DFT results

Compound & Symmetry & Functional & Mean electron effective mass [electron masses] \\
\hline
AgBaPO4 & I-4 & BLYP & 0.58 \\